Calculations on Al interstitial in a-La2O3 (charge: +3, configurational average over supercells) with DD-PBE0 on r2SCAN geometries (remark: not checked against measurements; a learned potential made the glass; may be too low, as a lower state was found; the glass settles at the lowest site, which raises the barrier; a lower path may be missing; a saddle is unconfirmed) yield a migration energy barrier to a distance of 10 Å, referenced to the lowest site of 4.49 eV.